formula, symmetry, method, result
ScBiS₃, No. 11, HSE06, mean bond length at the Sc site for 6-fold coordination 2.590 Å
Y₃Sc₂InN₆, No. 10, HSE06, mean bond length at the Sc site for 6-fold coordination 2.333 Å; mean bond length at the Y site for 6-fold coordination 2.365 Å